Simulation summary

harmonic transition-state theory on optB88-vdW//rev-vdW-DF2 predicts that the surface reaction RuO(CH2CHCHCH2)_ads → Ru(CH2CHCHCH2)_ads + O_ads on single-crystal Ru(10-11) (remark: the same calculation in rev-vdW-DF2 missed its lab check on barriers) has a log10 of the forward rate constant in s⁻¹ (200 °C) of 10.1, a log10 of the forward rate constant in s⁻¹ (300 °C) of 10.6, a log10 of the forward rate constant in s⁻¹ (400 °C) of 11.0 and a log10 of the backward rate constant in s⁻¹ (300 °C, per site at unit coverages) of 8.2.